Simulation summary

Task: estimate the HSE06 on r²SCAN geometries result for the nitrogen recoil atom in Si₂N₂O (sinoite structure, axes c < b < a, bonded to 3 Si, 200-atom cell at 0 K, kicked about 3° off the line of one of its bonds, towards that neighbour, 3° from pointing at a bonded neighbour, 167° from the c axis, on a line that passes 0.1 Å from the Si atom 1.7 Å ahead, one trajectory after a recoil of 74 eV) (remark: not checked against measurements).
Answer: total formation energy of the relaxed residual defects 9.37 eV

Q: What does r2SCAN give for the arsenic recoil atom in AlAs (F4̄3m, cubic) (bonded to 4 Al, 144-atom cell at 0 K, kicked along [1 0.08 0.09], 55° from pointing at a bonded neighbour, on a line that passes 1.5 Å from the Al atom 4.5 Å ahead, one trajectory after a recoil of 14.3 eV) (remark: not checked against measurements)?
A: The total formation energy of the relaxed residual defects is 7.83 eV.

Q: What does RPBE on r²SCAN geometries give for the gallium recoil atom in GaN (P6₃mc, hexagonal) (wurtzite structure, bonded to 4 N, 192-atom cell at 0 K, kicked about 3° off [0001], 3° from pointing at a bonded neighbour, on a line that passes 0.1 Å from the N atom 1.9 Å ahead, one trajectory after a recoil of 42.8 eV) (remark: not checked against measurements)?
A: The total formation energy of the relaxed residual defects is 7.69 eV.

Task: estimate the r2SCAN result for the oxygen recoil atom in HfO₂ (monoclinic baddeleyite structure, axes a < b < c, β = 99°, bonded to 3 Hf, 192-atom cell at 0 K, kicked along [1 -0.98 0.34], 17° from pointing at a bonded neighbour, on a line that passes 0.6 Å from the Hf atom 2.0 Å ahead, one trajectory after a recoil of 42.8 eV) (remark: not checked against measurements).
Answer: total formation energy of the relaxed residual defects 5.05 eV

Task: estimate the PBEsol on r²SCAN geometries result for the nitrogen recoil atom in BN (hexagonal BN structure, bonded to 3 B, 192-atom cell at 0 K, at r2SCAN+rVV10's lattice, kicked about 3° off [0001], 88° from pointing at a bonded neighbour, on a line that passes 0.2 Å from the B atom 3.2 Å ahead, one trajectory after a recoil of 32.6 eV) (remark: not checked against measurements).
Answer: total formation energy of the relaxed residual defects 9.54 eV

Q: What does r2SCAN give for the tellurium recoil atom in Sb₂Te₃ (tetradymite structure, bonded to 3 Sb, 140-atom cell at 0 K, at r2SCAN+rVV10's lattice, kicked along [-0.48 1 -0.52 -0.01], 46° from pointing at a bonded neighbour, on a line that passes 0.2 Å from the Te atom 4.3 Å ahead, one trajectory after a recoil of 14.3 eV) (remark: not checked against measurements)?
A: The total formation energy of the relaxed residual defects is 3.42 eV.

Task: estimate the r²SCAN molecular dynamics result for the gallium recoil atom in GaP (F4̄3m, cubic) (bonded to 4 P, 144-atom cell at 0 K, kicked about 3° off [-1-1-1], 68° from pointing at a bonded neighbour, on a line that passes 2.1 Å from the P atom 4.0 Å ahead) (remark: not checked against measurements).
Answer: stored energy of the relaxed damage for a recoil energy of 9.95 eV 6.43 eV

Q: What does RPBE on r²SCAN geometries give for the molybdenum recoil atom in MoS₂ (2H polytype, bonded to 6 S, 150-atom cell at 0 K, at r2SCAN+rVV10's lattice, kicked about 3° off [-1010], 38° from pointing at a bonded neighbour, on a line that passes 1.5 Å from the S atom 1.9 Å ahead, one trajectory after a recoil of 42.8 eV) (remark: not checked against measurements; run without spin, though a magnetic state lies lower)?
A: The total formation energy of the relaxed residual defects is 8.86 eV.

Task: estimate the HSE06 on r²SCAN geometries result for the sulfur recoil atom in WS₂ (2H polytype, bonded to 3 W, 168-atom cell at 0 K, at r2SCAN+rVV10's lattice, kicked about 3° off [11-20], 47° from pointing at a bonded neighbour, on a line that passes 0.2 Å from the S atom 3.2 Å ahead, one trajectory after a recoil of 24.8 eV) (remark: not checked against measurements).
Answer: total formation energy of the relaxed residual defects 6.54 eV